First-principles data

Crystal  Space group  Functional  Average electron effective mass [m0]
Cs₃TaO₄  I-42m  LDA  0.47
Cs₂BaCd₂Se₄  C2/m  PBEsol  0.22